Simulation summary

- monoclinic Nd<sub>7</sub>ThRu<sub>8</sub>O<sub>24</sub> (Pm, No. 6): r²SCAN formation energy -2.39 eV per atom